We ran HSE06 ΔSCF on r2SCAN+rVV10 geometries on a surface Si atom (bonded to 4 O; 2.8 Å below the surface's top heavy atom; one of 7 alike) of α-quartz SiO2(0001) with 9.7 geminal silanols per nm² (remark: its lab check passed, but had no case like this) and found that its core-level Si 2p3/2 binding energy (from the vacuum level, calibrated to one measured line) is 108.78 eV and its core-level Si 2p3/2 binding-energy shift (relative to the substrate's own line) is 0.04 eV.

We ran PBEsol ΔSCF on r2SCAN+rVV10 geometries on the 4H-SiC(0001) surface with each topmost Si atom capped by one H atom and found that its core-level Si 2p3/2 binding energy (interior line, about 4 Å deep, from the vacuum level, calibrated to one measured line) is 105.58 eV and its core-level C 1s binding energy (interior line, about 4 Å deep, from the vacuum level, calibrated to one measured line) is 288.17 eV.